Computed values

AgCuPS₄ (I-4, No. 82), (001) plane strained biaxially by -1.5% by DFT (LDA) → average volume per atom 20.0 Å3/atom
NiLa3O (Pm-3m) by DFT-r2SCAN → average volume per atom 24.3 Å3/atom